DFT results

We ran r²SCAN+D4 on HfVI$_6$ [P$\bar{3}$1m, #162] and found that its density ρ is 5.33 g/cm³.
We ran r2SCAN on Cd$_2$Zn [P4$_2$/mnm, #136] (no spin) and found that its density ρ is 6.74 g/cm³, its crystal binding energy relative to isolated atoms is 1.00 eV atom⁻¹ and its D(E$_F$) is 0.363 per eV per atom.